## ScSe<sub>2</sub>(001) slab in C2/m, 5.2-Å-thick slab
HSE06 results
IP: 5.88 eV

## Cd<sub>2</sub>ZnS<sub>2</sub>Te(11-20) slab in P3m1, 10.4-Å-thick slab
vdW-DF2 results
IP: 5.50 eV

## InGaSSe in Cm, two-dimensional crystal, 2-layer slab
HSE06@PBE results
remark: doubtful
IP: 5.82 eV

## Zn<sub>2</sub>PAt(110) slab in I-42d, 8.5-Å-thick slab
PBEsol results
IP: 5.54 eV

## BaMoO<sub>4</sub> (barium molybdate) in P2<sub>1</sub>/m, (100)-oriented surface, 13.8-Å-thick slab
BLYP results
IP: 5.55 eV

## RbIF, (101)-cut slab, ca. 8 Å thick, in the ordered crystal's own setting, outermost Rb sites occupied by Cs
PBEsol results
IP: 4.00 eV

## AgInGeO<sub>4</sub>(100) slab in I-4, 13.5-Å-thick slab
LDA results
IP: 7.24 eV

## Cd<sub>3</sub>Hg<sub>2</sub>SeTe<sub>4</sub>(11-20) slab in R3m, 4.5-Å-thick slab
r2SCAN results
IP: 5.50 eV

## ScOI (scandium oxyiodide), two-dimensional crystal
r²SCAN+D3(BJ)-ATM results
IP: 6.02 eV

## KBiSeTe(11-20) slab in R3m, 4.4-Å-thick slab
LDA results
IP: 4.68 eV

## AgAuCl<sub>4</sub> (silver tetrachloroaurate) in C2/c, two-dimensional crystal, 2-layer slab
optB88-vdW results
IP: 7.02 eV

## In<sub>3</sub>Ga<sub>2</sub>P<sub>2</sub>As<sub>3</sub>(010) slab in Cm, 4.1-Å-thick slab
r²SCAN+D3(BJ)-ATM results
IP: 5.46 eV